Simulation summary

ZnAu₃Y₄ (110) surface (P4/mmm, No. 123), 12.6-Å-thick slab / vdW-DF-cx / computed energy gap 0.00 eV